formula, symmetry, system, functional, enthalpy difference with respect to the WC-type structure [meV atom⁻¹]
WP, Fm-3m, at 2.5 GPa, PET-OMat-S (machine-learned potential), 779.6